Calculated properties

crystal  symmetry  method  net moment [μB/atom]
LiFe4N4  P-43m  DFT (r2SCAN)  0.0